formula & space group & system & theory & remark & result \\
\hline
post-reaction complex of the silylation MoOF4 + SiH2Cl2 → MoO(SiHCl2)F3 + HF in the gas phase & - & singlet spin state & ωB97X-D3(BJ) & - & entropy at 298 K and 1 bar relative to the separated reactants -139.9 J/(mol K); total Hirshfeld charge on the first reactant's atoms -0.17 e \\
adsorbate-free rutile-type SnO2(110) & - & ordered monolayer of the carboxylic acid C12H24O2 (R-COOH → RCOO* + H*, R = undecyl, H* on a surface anion), 4.66 molecules/nm², 2 per cell & BEEF-vdW on rev-vdW-DF2 geometries & not checked against measurements; sensitive to the slab's thickness; not every molecule is bonded to the surface; protons moved, so the layer isn't quite the equation's product & reaction energy per molecule (from the uncoated surface and the gas, negative if favourable) -2.29 eV \\
α-quartz SiO2 & P3221 & Sn on Si's site next to interstitial H, in its lowest form at each charge & HSE06 hybrid DFT & depends on the cell's size; not checked against measurements & change in formation energy at a hydrostatic volume change of -1.5% (charge -1, Fermi level at the valence band top) 143 meV; change in formation energy at a hydrostatic volume change of +1.5% (charge -1, Fermi level at the valence band top) -141 meV; change in formation energy at -2% biaxial strain in the (001) plane (charge -1, Fermi level at the valence band top) 331 meV; change in formation energy at +2% biaxial strain in the (001) plane (charge -1, Fermi level at the valence band top) -335 meV; change in formation energy at -1% strain under uniaxial stress along [100] in the most favourable orientation (charge -1, Fermi level at the valence band top) 42 meV; change in formation energy at +1% strain under uniaxial stress along [100] in the most favourable orientation (charge -1, Fermi level at the valence band top) -104 meV \\
gas-phase protolysis Ni(dmap)2 + CH3OH → Ni(CH3O)(dmap) + Hdmap & - & Hdmap: 1-dimethylamino-2-propanol, dmap: 1-dimethylamino-2-propoxide & ωB97M-V//ωB97X-D3(BJ) & this method missed its lab check on transition metals' reaction enthalpies & reaction enthalpy at 298 K 90.2 kJ/mol; Gibbs energy of reaction at 100 °C and 1 bar 61.2 kJ/mol; Gibbs energy of reaction at 200 °C and 1 bar 54.0 kJ/mol; Gibbs energy of reaction at 300 °C and 1 bar 47.0 kJ/mol; Gibbs energy of reaction at 400 °C and 1 bar 40.0 kJ/mol \\